Computed values

r²SCAN+rVV10 gives 1T-HfS2 (P-3m1) a binding energy per atom relative to free atoms (SOC included) of 5.95 eV per atom.
r2SCAN predicts that TaMg2N3 (No. 12) has a binding energy per atom relative to free atoms (SOC included) of 5.54 eV per atom.
r2SCAN gives CuTa2(P2O7)3 (P21/c) a binding energy per atom relative to free atoms (SOC included) of 5.72 eV per atom.
r2SCAN predicts that WCrLa3O6S3 (No. 176) has a binding energy per atom relative to free atoms (SOC included) of 6.28 eV per atom.
r2SCAN gives Mg3IrO6 (R-3) a binding energy per atom relative to free atoms (SOC included) of 4.93 eV per atom.
r2SCAN gives TaVO5 (P4/n) a binding energy per atom relative to free atoms (SOC included) of 6.57 eV per atom.
r2SCAN predicts that ordered Hf0.5Ti0.5O2 (No. 2) has a binding energy per atom relative to free atoms (SOC included) of 7.22 eV per atom.
r2SCAN gives Pt3Ca2O8 (No. 166) a binding energy per atom relative to free atoms (SOC included) of 4.82 eV per atom.